DFT results

an extra C atom in amorphous Ta50Si20N30, in one cell, at the most stable site, with nearby atoms Ta 2.16, Ta 2.19, Ta 2.21, Ta 2.21, Ta 2.26, Ta 2.76 Å away by r2SCAN (remark: a most stable site has a host atom moved to another place, and a lower one may have been missed; a learned potential made the glass) => vibrational frequency of C in the fixed host (lowest of three modes) 396 cm⁻¹, vibrational frequency of C in the fixed host (middle of three modes) 608 cm⁻¹, vibrational frequency of C in the fixed host (highest of three modes) 658 cm⁻¹
added carbon atom in amorphous Ru37Ta37N26, in one cell, at the most stable site, with nearby atoms Ru 2.04, Ta 2.15, Ru 2.17, Ta 2.18, Ta 2.20, Ta 2.29 Å away by r2SCAN (remark: a learned potential made the glass) => vibrational frequency of C in the fixed host (lowest of three modes) 480 cm⁻¹, vibrational frequency of C in the fixed host (middle of three modes) 640 cm⁻¹, vibrational frequency of C in the fixed host (highest of three modes) 673 cm⁻¹
the transition state for diffusion of C into the Ru(10-11) surface, 1.5 C atoms/nm², between its most stable site on the surface and that up to 2.15 Å deep by rev-vdW-DF2 => vibrational frequency of C in the fixed host (lower of two modes across the path) 291 cm⁻¹, vibrational frequency of C in the fixed host (higher of two modes across the path) 793 cm⁻¹